Simulation summary

alpha-tin, (311) facet, H-capped slab of thickness 7.9 Å / r²SCAN+rVV10 (remark: doubtful: it includes the strain energy of another functional's geometry) / surface energy referenced to the bulk and molecular H2: 0.684 J/m^2
SnGe3 (space group Cmcm), (001) facet, H-capped slab of thickness 6.3 Å / MACE-MPA-0 (machine-learned potential) / surface energy referenced to the bulk and molecular H2: 0.357 J/m^2
SnGe (space group Pmma), (001) facet, H-capped slab of thickness 12.3 Å / DFT-r2SCAN / surface energy referenced to the bulk and molecular H2: 0.863 J/m^2
SnGe2 (space group I41/amd), (001) facet, H-capped slab of thickness 13.5 Å / DFT-PBEsol / surface energy referenced to the bulk and molecular H2: 0.467 J/m^2
Ge3Si (space group P21/m), (010) surface, 11.8 Å film, hydrogen-capped / MACE-MPA-0 (machine-learned potential) / surface energy referenced to the bulk and molecular H2: 0.252 J/m^2
Ge3Si2C (space group I-4m2), (100) facet, H-capped slab of thickness 3.7 Å / MACE-MPA-0 (machine-learned potential) / surface energy referenced to the bulk and molecular H2: -0.224 J/m^2
Ge5Si (space group P21/m), (010) surface, 4.0 Å film, hydrogen-capped / PET-MAD-S 1.6 (machine-learned potential) / surface energy referenced to the bulk and molecular H2: 0.385 J/m^2
Sn2GeSi (space group P21/m), (010) facet, H-capped slab of thickness 8.6 Å / SevenNet-0+D3(BJ) (machine-learned potential) / surface energy referenced to the bulk and molecular H2: 0.334 J/m^2
SiSn (space group I213), (001) surface, 7.1 Å film, hydrogen-capped / DFT-r2SCAN / surface energy referenced to the bulk and molecular H2: -0.006 J/m^2
SnGe5 (space group Cmc21), (110) facet, H-capped slab of thickness 12.3 Å / vdW-DF-C09 (remark: doubtful: it includes the strain energy of another functional's geometry) / surface energy referenced to the bulk and molecular H2: 0.429 J/m^2
silicon (space group C2/m), (110) facet, H-capped slab of thickness 10.8 Å / DFT-r2SCAN / surface energy referenced to the bulk and molecular H2: 0.081 J/m^2
GeSi5 (space group P21/m), (010) facet, H-capped slab of thickness 7.7 Å / PET-OMat-S (machine-learned potential) / surface energy referenced to the bulk and molecular H2: 0.109 J/m^2
SnGeSi4 (space group I-4m2), (100) facet, H-capped slab of thickness 6.0 Å / optPBE-vdW (remark: doubtful: it includes the strain energy of another functional's geometry) / surface energy referenced to the bulk and molecular H2: 0.289 J/m^2
SnGe4Si (space group I-4m2), (100) facet, H-capped slab of thickness 4.1 Å / PET-OMat-S (machine-learned potential) / surface energy referenced to the bulk and molecular H2: 0.221 J/m^2
GeSi3 (space group Pmmn), (001) facet, H-capped slab of thickness 21.9 Å / SCAN (remark: doubtful: it includes the strain energy of another functional's geometry) / surface energy referenced to the bulk and molecular H2: 0.614 J/m^2
SnSi2Ge3 (space group C2/m), (110) facet, H-capped slab of thickness 7.9 Å / SCAN+rVV10 (remark: doubtful: it includes the strain energy of another functional's geometry) / surface energy referenced to the bulk and molecular H2: 0.321 J/m^2
Si2GeSn (space group Fmm2), (010) surface, 19.4 Å film, hydrogen-capped / r²SCAN+SOC (remark: doubtful: it includes the strain energy of another functional's geometry) / surface energy referenced to the bulk and molecular H2: 0.305 J/m^2
Ge2Si3 (space group C2/c), (110) surface, 9.4 Å film, hydrogen-capped / DFT-r2SCAN / surface energy referenced to the bulk and molecular H2: 0.310 J/m^2
SnSiGe2 (space group Pmc21), (010) surface, 7.1 Å film, hydrogen-capped / PET-MAD-S 1.6 (machine-learned potential) / surface energy referenced to the bulk and molecular H2: 0.461 J/m^2
SnGe4C (space group I-4m2), (100) facet, H-capped slab of thickness 5.7 Å / DFT-HSE06 (remark: doubtful: it includes the strain energy of another functional's geometry) / surface energy referenced to the bulk and molecular H2: -0.223 J/m^2
Ge2Si (space group P21), (001) facet, H-capped slab of thickness 11.7 Å / MACE-MPA-0 (machine-learned potential) / surface energy referenced to the bulk and molecular H2: 0.217 J/m^2
germanium (space group P43212), (100) facet, H-capped slab of thickness 5.9 Å / DFT-PBEsol / surface energy referenced to the bulk and molecular H2: 0.451 J/m^2